DFT results

DFT (r2SCAN) gives AuTh in Cmcm, #63 ((001)-plane biaxial strain: +0.5%) a theoretical band gap of 0.00 eV.